Zn_Al^{0} (site 2 of 2) in SnAl2ZnO6 (R3) (40 atoms per supercell) was studied in mBEEF, where its total magnetization of the cell equals 1 Bohr magnetons and its highest spin magnetic moment among all atomic sites equals 0.101 Bohr magnetons.
Within DFT (PBEsol), W_Mg in magnesium carbodiimide (R-3m) (on 1 of 13 sublattice sites) is found to have a total magnetization of the cell of 2 Bohr magnetons and a highest spin magnetic moment among all atomic sites of 1.103 Bohr magnetons.
Within r2SCAN+rVV10, Ga_Sn (site 1 of 2) in Sn3Ca2O8 (C2/m) (on 1 of 6 sublattice sites) is found to have a total magnetization of the cell of 1 Bohr magnetons and a highest spin magnetic moment among all atomic sites of 0.183 Bohr magnetons.
As substituting for S (next to 3 Ag, 2 Ba and 1 Bi) in Ba2Ag5BiS6 (C2/m) (8.33% As) was studied in r2SCAN meta-GGA (remark: doubtful), where its total magnetization of the cell equals 0.333 Bohr magnetons and its highest spin magnetic moment among all atomic sites equals 0.101 Bohr magnetons.
Mn_Ru in RuLa2LiO6 (C2/m) (on 1 of 4 sublattice sites) was studied in DFT (PBEsol) (remark: not the ground state), where its total magnetization of the cell equals 11 Bohr magnetons and its highest spin magnetic moment among all atomic sites equals 2.425 Bohr magnetons.
Sn substituting for P (site 3 of 5) in In4Al4P7As (P2) (1 in 14) was studied in GAM (remark: doubtful), where its total magnetization of the cell equals 0.110 Bohr magnetons and its highest spin magnetic moment among all atomic sites equals 0.025 Bohr magnetons.
Si_P (site 4 of 5) in Al2In4NP5 (Pm) (on 1 of 10 sublattice sites) was studied in HSE06 hybrid DFT (remark: doubtful), where its total magnetization of the cell equals 0.000 Bohr magnetons and its highest spin magnetic moment among all atomic sites equals 0.000 Bohr magnetons.
Within DFT-LDA, V_Al^{0} (site 2 of 3) in Al5GaP6 (R3) (48 atoms per supercell) (remark: doubtful: the moment doesn't fit the electron count, so bands are partly filled on this k-mesh) is found to have a total magnetization of the cell of 2.502 Bohr magnetons and a highest spin magnetic moment among all atomic sites of 0.488 Bohr magnetons.
Sb substituting for Ir in Ba4IrO6 (R-3c) (1 in 4) was studied in r2SCAN meta-GGA, where its total magnetization of the cell equals 2 Bohr magnetons and its highest spin magnetic moment among all atomic sites equals 0.733 Bohr magnetons.
Within EV93, V_Zn^{0} (next to 3 S and 1 Te) in Zn3S2Te (Imm2) (30 atoms per supercell) (remark: doubtful) is found to have a total magnetization of the cell of 0.385 Bohr magnetons and a highest spin magnetic moment among all atomic sites of 0.074 Bohr magnetons.
Within HSE06 hybrid DFT, Co_Cu in CuIrBa2O6 (Fm-3m) (on 1 of 4 sublattice sites) (remark: doubtful) is found to have a total magnetization of the cell of 6 Bohr magnetons and a highest spin magnetic moment among all atomic sites of 2.769 Bohr magnetons.
Within optPBE-vdW, Na_Ba^{0} in Ba3NaSbO6 (R-3c) (44 atoms per supercell) is found to have a total magnetization of the cell of 0.982 Bohr magnetons and a highest spin magnetic moment among all atomic sites of 0.052 Bohr magnetons.
V_F^{0} (6-fold site) in LaF2I (R-3m) (32 atoms per supercell) was studied in DFT-LDA, where its total magnetization of the cell equals 1 Bohr magnetons and its highest spin magnetic moment among all atomic sites equals 0.334 Bohr magnetons.
Within DFT-LDA, Cu_Zn in alpha-dipotassium tetrabromozincate (P2_1/m) (Cu doping level: 25%) is found to have a total magnetization of the cell of 1 Bohr magnetons and a highest spin magnetic moment among all atomic sites of 0.409 Bohr magnetons.
Within DFT (PBEsol), V_Mn^{0} in MnHgF6 (R-3) (32 atoms per supercell) is found to have a total magnetization of the cell of 5 Bohr magnetons and a highest spin magnetic moment among all atomic sites of 2.127 Bohr magnetons.
As_S in CoBaSO (P2_1/m) (on 1 of 8 sublattice sites) was studied in r2SCAN meta-GGA, where its total magnetization of the cell equals 1 Bohr magnetons and its highest spin magnetic moment among all atomic sites equals 2.381 Bohr magnetons.
V_Sn^{0} in SnGe2C (P-6m2) (32 atoms per supercell) was studied in r2SCAN+D3(BJ) (remark: doubtful: the moment doesn't fit the electron count, so bands are partly filled on this k-mesh), where its total magnetization of the cell equals 1.394 Bohr magnetons and its highest spin magnetic moment among all atomic sites equals 0.304 Bohr magnetons.
Y_Ta in Ta2SrBa3O9 (P-3m1) (on 1 of 4 sublattice sites) was studied in optPBE-vdW, where its total magnetization of the cell equals 2 Bohr magnetons and its highest spin magnetic moment among all atomic sites equals 0.512 Bohr magnetons.
V_Lu^{0} in LuFrO2 (P6_3/mmc) (32 atoms per supercell) was studied in DFT (PBEsol) (remark: doubtful: the moment doesn't fit the electron count, so bands are partly filled on this k-mesh), where its total magnetization of the cell equals 2.889 Bohr magnetons and its highest spin magnetic moment among all atomic sites equals 0.326 Bohr magnetons.
Pb_In in a sheet of GaInSeTe (on 1 of 9 sublattice sites) was studied in HSE06 hybrid DFT (remark: doubtful), where its total magnetization of the cell equals 1 Bohr magnetons.
Within r2SCAN+rVV10, V_Co^{0} in CoNbTe2 (P3m1) (36 atoms per supercell) is found to have a total magnetization of the cell of 1 Bohr magnetons and a highest spin magnetic moment among all atomic sites of 0.127 Bohr magnetons.
Within r2SCAN+D3(BJ), Cu_Mn in MnAg2I4 (P-42m) (on 1 of 4 sublattice sites) (remark: doubtful: the moment doesn't fit the electron count, so bands are partly filled on this k-mesh) is found to have a total magnetization of the cell of 15.49 Bohr magnetons and a highest spin magnetic moment among all atomic sites of 4.513 Bohr magnetons.
Sb substituting for Si in SiS2 (P21/c) (1 in 12) was studied in DFT-LDA, where its total magnetization of the cell equals 1 Bohr magnetons and its highest spin magnetic moment among all atomic sites equals 0.282 Bohr magnetons.
Ru_In in cadmium indium oxide (I4_1/amd) (on 1 of 8 sublattice sites) was studied in WC (remark: doubtful: the moment doesn't fit the electron count, so bands are partly filled on this k-mesh), where its total magnetization of the cell equals 1.111 Bohr magnetons and its highest spin magnetic moment among all atomic sites equals 0.909 Bohr magnetons.
As_Se in antifluorite disodium selenide (on 1 of 8 sublattice sites) was studied in DFT-LDA, where its total magnetization of the cell equals 1 Bohr magnetons and its highest spin magnetic moment among all atomic sites equals 0.259 Bohr magnetons.
Within r2SCAN meta-GGA, As_O (site 1 of 4) in ZnAg2SiO4 (Pc) (on 1 of 16 sublattice sites) is found to have a total magnetization of the cell of 1 Bohr magnetons and a highest spin magnetic moment among all atomic sites of 0.202 Bohr magnetons.
Within DFT-LDA, C_N (site 1 of 4) in Al4In3ScN8 (C2) (on 1 of 16 sublattice sites) is found to have a total magnetization of the cell of 1 Bohr magnetons and a highest spin magnetic moment among all atomic sites of 0.508 Bohr magnetons.
Cr_W in triclinic cupric tungstate (P-1) (on 1 of 4 sublattice sites) was studied in r2SCAN+rVV10 (remark: not the ground state), where its total magnetization of the cell equals 4 Bohr magnetons and its highest spin magnetic moment among all atomic sites equals 0.719 Bohr magnetons.
Within r2SCAN meta-GGA, S_O in PtNiO3 (R-3) (on 1 of 24 sublattice sites) (remark: not the ground state) is found to have a total magnetization of the cell of 16 Bohr magnetons and a highest spin magnetic moment among all atomic sites of 1.643 Bohr magnetons.
Within rVV10, Mo_Te^{0} in ordered MoS1.5Te0.5 (Pmc2_1) (24 atoms per supercell) is found to have a total magnetization of the cell of 2 Bohr magnetons and a highest spin magnetic moment among all atomic sites of 1.713 Bohr magnetons.
Sb_Cd (site 3 of 3) in Cd6MgTe7 (Cm) (on 1 of 12 sublattice sites) was studied in r2SCAN+D3(BJ), where its total magnetization of the cell equals 1 Bohr magnetons and its highest spin magnetic moment among all atomic sites equals 0.421 Bohr magnetons.
Pb_Bi in cesium nonachlorodibismuthate (P321) (on 1 of 4 sublattice sites) was studied in TASK, where its total magnetization of the cell equals 1.001 Bohr magnetons and its highest spin magnetic moment among all atomic sites equals 0.220 Bohr magnetons.